HSE06 ΔSCF on r2SCAN+rVV10 geometries gives a surface Hf atom (bonded to 6 O, and to Cl of the adsorbate; 1.4 Å below the adsorbate-free surface's top heavy atom) beside reacted MoOCl4 (split into Cl3MoO (on O) and Cl (on Hf)) on a-HfO2 (6.7 OH/nm²) (coverage 0.84 × 10¹⁴ cm⁻²) (remark: its lab check passed, but had no case like this; one small patch, and a learned potential made the glass; other products may be lower; less sure for a transition metal in a compound) a Hf 4f7/2 CLS relative to the substrate component of 0.85 eV.